Simulation summary

At the hybrid DFT (HSE06) level, a Si dangling bond (backed by two Ge and one O) near the interface of HfO2/SiO2 on Si0.75Ge0.25(001) strained to Si (0.4 Å into the Si0.75Ge0.25 from interface 4, the lower (001) face of Si0.75Ge0.25 against SiO2, total charge 0, reaction: among the atoms of Si-Cl + H2O, a step that breaks Si-Cl and forms Si-O, Hf-Cl and Cl-H) (remark: one path at one site in one model; a more direct path may be much lower; not checked against measurements) shows a transition-state energy relative to the isolated neutral passivated site and gas-phase H$_{2}$O of 0.80 eV.